Simulation summary

hexagonal lanthanum oxide (P3̄m1, No. 164), fluorine-zirconium pair (F_{O}–Zr_{La}), charge +1, spin 1/2, on the O site with 6 La at a mean 2.73 Å, about C1 symmetry, nucleus: Zr with 5 O at 2.06 to 2.16 Å, part of the defect and with the most spin; HSE06 hybrid DFT (remark: hardly checked against measurements for such a metal; much of the isotropic part may be the PAW potential's error; the isotropic part is numerically unsure by about 3 MHz; the orbital term is left out, and may be large; the isotropic part lacks core polarization); smallest-magnitude principal value of the ⁹¹Zr hyperfine tensor -42.6 MHz; A(⁹¹Zr) principal value (middle in magnitude) -44.9 MHz; largest-magnitude principal value of the ⁹¹Zr hyperfine tensor -65.2 MHz
HZO (Pc, No. 7), nitrogen-titanium pair (N_{O}–Ti_{Hf}), ordered alloy, lowest-energy configuration for each charge state; DD-r2SCAN (remark: not checked against measurements); (3+/+) charge transition level above the VBM 2.31 eV; pressure coefficient of the (+3/+1) transition level relative to the valence band maximum -7 meV/GPa; rate of change with pressure of EC − ET for the (+3/+1) level 20 meV/GPa
a-SiO₂ with 1.4 free OH/nm², top Si atom (originally bonded to 4 O) carrying 2 acac (the surface has 2 H on its O atoms), surface unit cell of 1.45 nm²; r2SCAN+rVV10 (remark: a state may be metastable; another Si also takes a fifth neighbour, which the equation doesn't show; crowded by its periodic images; one patch of a glass that a learned potential made; the site is in a strained three-membered ring; the surface is metastable, as it has a lower form); outward relaxation of the Si atom 1.07 angstrom; number of bonds anchoring the silicon atom to the surface that remain 1
bare In0.5Ga0.5As(110), surface Ga atom (bonded to 3 As, and to C of the adsorbate; 0.2 Å below the adsorbate-free surface's top heavy atom) beside reacted GaMe3 (split into C2H6Ga (on As) and CH3 (on Ga)), coverage 0.69 per nm²; r2SCAN on r2SCAN+rVV10 geometries (remark: the alloy is an ordered stand-in; other products may be lower); ground-state partial charge on Ga from Bader analysis 0.90 e; q_Bader(Ga) with the core hole (hole charge included) 0.89 e
reaction Zr(MeCp)2* → Zr(cyclo[C(CH3)CHCCHCH])(MeCp)* + H* on Al-terminated D023-ZrAl3(110); harmonic transition-state theory on r2SCAN+rVV10//rev-vdW-DF2 (remark: the same calculation in rev-vdW-DF2 missed its lab check on barriers; the barrier may be too low, as DFT didn't follow the whole path); log10(kf/s⁻¹) at 200 °C 6.2; log10(kf/s⁻¹) at 300 °C 7.4; log10(kf/s⁻¹) at 400 °C 8.3
cuprite (cuprous oxide), Nᵢ diffusion, path: the lowest for long-range travel, charge +1; r2SCAN meta-GGA (remark: a rival form or path lies close; the supercell may bias an open shell's anisotropy; not checked against measurements); migration barrier at a hydrostatic volumetric strain of -1.5% 0.925 eV; migration barrier at a hydrostatic volumetric strain of +1.5% 1.028 eV; lowest migration barrier over all orientations under -2% biaxial strain in the (001) plane 0.987 eV; lowest migration barrier over all orientations under +2% biaxial strain in the (001) plane 1.006 eV; migration energy at -1% strain under uniaxial stress along [110], most favorable orientation 0.948 eV; migration energy at +1% strain under uniaxial stress along [110], most favorable orientation 0.964 eV
orthorhombic hafnium oxide (Pca2₁, No. 29), lanthanum at the hafnium position, total spin moment of 2 μB in the +1 charge state and 1 μB in the 0 charge state, with a metastable structure in the 0 charge state; r2SCAN meta-GGA (remark: the same atoms are lower as another defect); total mass-weighted distortion ΔQ (+1/0) 2.67 amu^½ Å; maximum displacement of any atom between the q = +1 and q = 0 geometries 0.18 angstrom
gaseous P(SMe)3, name: tris(methanethiolato)phosphine; binary-encounter-Bethe (BEB) theory on Hartree-Fock orbitals with an ωB97M-V threshold (remark: not checked against measurements); total EI cross section (70 eV) 23.0 Å²; total EI cross section (100 eV) 21.8 Å²; total EI cross section (200 eV) 16.5 Å²; total EI cross section (500 eV) 9.36 Å²; total EI cross section (1000 eV) 5.59 Å²
(2×1)-reconstructed Si(100) surface with each dimer atom capped by a single H, etch step H2O2(g) → H2O (near the surface, with no covalent bond to it) + O (on the site's neighbour Si and a further Si), with the surface's Si-Si and P-Si parted (the first reaction of H2O2 near the Si-Si back bond of (*Si)2(*SiH)SiH; doped with P; P in place of a subsurface Si, two bonds from the site), 1.18 nm² supercell; r2SCAN+rVV10 (remark: this method missed its lab check on barriers; a state is metallic, and so sensitive to the k-mesh; another bond may react more easily; for very heavy doping, and the dopant's effect is uncertain by about 0.1 eV); energy barrier from the adsorbed reactants to the transition state 0.26 eV; transition-state energy relative to the separated reactants -0.07 eV; energy barrier for the reverse reaction 3.85 eV; overall forward barrier (maximum energy rise between any two states in reaction order) 0.26 eV
cleavage of the Si-O bond of Si(OH)₃-OPO(OH)₂, a phosphosilicate-glass cluster model, by H2O with the help of H₃PO₄, in aqueous solution, 3 extra explicit H2O, [etchant] = 1 M, associative pathway; LC-ωPBE-D3(BJ)/SMD//B3LYP-D4 (remark: this method missed its lab check); ΔG‡ at 25 °C (maximum rise in G from the reactants or any prior minimum) 51.9 kJ/mol; log₁₀(k_TST/s⁻¹) per bond (25 °C, [etchant] = 1 M) 3.7
HfS2 (P-3m1) with Br on 2.08% of the S sites (6.2×10²⁰ cm⁻³), bulk layered crystal, periodic array of neutral dopants, at the undoped r2SCAN+rVV10 lattice, no spin-orbit coupling; HSE06 on r2SCAN+rVV10 geometries (remark: not checked against measurements); free-electron-to-donor ratio n/ND 1; calculated EC − EV of the undoped host 1.855 eV
w-aluminum nitride, boron-yttrium pair (B_{Al}–Y_{Al}), charge -1, spin 1/2, about Cs symmetry, nucleus: Al with 4 N at 1.89 to 1.92 Å, 3.13 Å from the atom with the most spin, mean of 2 alike; DD-PBE0 on HSE06 geometries; ²⁷Al quadrupolar coupling constant -2.41 MHz; spin density integrated over the atom's Voronoi cell 0.017 electrons
the reaction Ni(tmeda)Cl* + Al(CH3)2Cl2* → Ni(tmeda)(CH3)Cl* + Al(CH3)Cl2* on Al-terminated NiAl(100), tmeda: tetramethylethylenediamine; rev-vdW-DF2 (remark: this method missed its lab check); transition-state energy relative to the separately adsorbed reactants 1.68 eV
amorphous In-Zn-O with In:Zn = 5:1, In atom (bonded to 6 O; 2.99 Å from the defect) at interstitial H (charge -1; as a hydroxyl; nearest metals Zn at 2.4 Å, In at 2.6 Å, In at 2.9 Å, In at 3.0 Å and In at 3.0 Å); LAK on r2SCAN geometries (remark: such values missed their lab check, which had only other elements; a learned potential made the glass; the structure isn't a minimum in HSE06; it may ionize in a larger cell; metals trap two of the electrons, and in HSE06 such forms are almost never as stable as charge +1; includes a lasting rearrangement of the glass); ¹¹⁵In quadrupolar coupling constant C_Q -129 MHz
reaction Co(iPr-dad)2* → Co(iPr-dad)* + iPr-dad* on Co/Si-terminated CoSi(100) precovered with 5.1 Cl per nm², 1.56 nm² cell, iPr-dad: 1,4-diisopropyl-1,4-diazabutadiene; rev-vdW-DF2 (remark: the barrier may be far too high, as the path may not begin at the reactant's lowest pose; the surface itself rearranges; the layer rearranges into a higher form than its reference, and a lower one may exist; a lower path may have been missed; DFT didn't follow the whole path); breaking Co-N bond distance at the TS 2.35 angstrom; magnitude of the imaginary frequency at the transition state in the rigid-slab approximation 99 cm-1; net Bader charge of the adsorbate at the transition state -0.27 e; zero-point energy correction to the forward activation energy -0.12 eV
4H-silicon carbide (P6₃mc, No. 186), silicon-oxygen pair (Si_{C}–Oᵢ), 4H polytype, charge +1, spin 1/2, on the quasi-cubic site of C, about C1 symmetry, nucleus: C with 4 Si at 1.86 to 1.90 Å, 3.08 Å from the atom with the most spin, mean of 2 alike; PBEsol on HSE06 geometries (remark: this charge is never the stable one); isotropic ¹³C hyperfine coupling constant 11.7 MHz; anisotropic ¹³C HFC A_aniso (A∥ = A_iso + 2A_aniso) 3.00 MHz; spin density integrated over the atom's Voronoi cell 0.030 electrons
hydroxylated MgO(111), with 13.1 bridging OH per nm², recoil ejection of H from the surface, PKA: outermost H with 1 H–O bond to the surface, E_PKA = 5.644 eV, direction: outward normal, cell: 0.91 nm², temperature: 0 K, one trajectory; r2SCAN molecular dynamics; net upward shift of the hydrogen atom 1.81 fs into the trajectory 0.53 angstrom; net upward shift of the hydrogen atom 4.72 fs into the trajectory 1.04 angstrom; net upward shift of the hydrogen atom 9.66 fs into the trajectory 1.56 angstrom; net upward shift of the hydrogen atom 16.9 fs into the trajectory 2.08 angstrom
Al/Ta co-doped orthorhombic Pbcn Hf₀.₅Zr₀.₅O₂ with 6.25% Al and 6.25% Ta on the cation sites, in-plane cell vectors of the polar phase's (001) plane scaled by -2% biaxial strain, own orientation of lowest energy, one special quasi-random Hf₁₄Zr₁₄Al₂Ta₂O₆₄ cell; r2SCAN meta-GGA (remark: not checked against measurements); relative energy (polar Pca2_1 film = 0) -24.3 meV per formula unit
scission of surface-bound CHC into surface-bound CH and a carbon adatom on the Al/Co termination of CoAl(110); harmonic transition-state theory on optB88-vdW//rev-vdW-DF2 (remark: the same calculation in rev-vdW-DF2 missed its lab check on barriers); lg(k_rev/s⁻¹) at 300 °C, site-normalised, unit coverages -0.8
monoclinic zirconia (P2₁/c, No. 14), iridium at the zirconium position, N↑ − N↓ equivalent to 1 μB at q = -2 and 0 μB at q = -3; DD-r2SCAN + one-dimensional multiphonon theory with HSE06 coupling (remark: one charge is never the lowest (negative U); such values missed their lab check badly, and real capture can be far faster); σn(T = 300 K) for direct multiphonon capture of an electron at a defect of charge -2 1.3e-19 cm²
Mo3Al (Pm-3n), free-standing 1.42 nm thick (100) film, 11 atomic layers, both faces Al/Mo-terminated; r2SCAN meta-GGA (remark: not checked against measurements); energy per atom relative to the bulk crystal at 0 K (excess atoms referenced to Al metal) 0.363 eV/atom; nominal-area surface energy γ (0 K, excess atoms at the chemical potential of bulk Al metal) 2.73 J m⁻²
diffusion of the pair of substitutional Sb and a vacancy on Si sites along the (112)[1-10] symmetric tilt grain boundary in C11b MoSi2; RPBE (remark: not checked against measurements); [11̄0] migration barrier 2.74 eV; [111̄] migration barrier 3.92 eV; migration barrier along the easiest direction, referenced to bulk 1.86 eV; migration barrier in the easiest direction minus the bulk's, plus the segregation energy -1.11 eV
amorphous InGaZnO₄ with a low mass density of 4.75 g cm⁻³, Zn atom (bonded to 4 O; 3.49 Å from the defect) at an O vacancy holding one H (charge -1; as H on metal; the missing O was bonded to 3 In; nearest metals In at 1.7 Å, In at 1.7 Å, In at 2.2 Å, Zn at 3.1 Å and Zn at 3.3 Å); LAK on r2SCAN geometries (remark: such values missed their lab check; a learned potential made the glass; it may ionize in a larger cell; metals trap two of the electrons, and in HSE06 such forms are almost never as stable as charge +1); ⁶⁷Zn quadrupole coupling C_Q (eQV_zz/h) -41.0 MHz
Ir(acac)(CO)2 adsorbed on Ir(111) precovered with 15.5 Zn per nm², 1.61 nm² cell, acac: acetylacetonate; rev-vdW-DF2; minimum bond length from adsorbed-species iridium to surface zinc 3.01 angstrom; longest carbon-carbon bond length in the adsorbate 1.50 angstrom; intra-adsorbate Ir–O bond length 2.05 angstrom; longest C-O bond length in the adsorbate 1.29 angstrom; intra-adsorbate Ir–C bond length 1.85 angstrom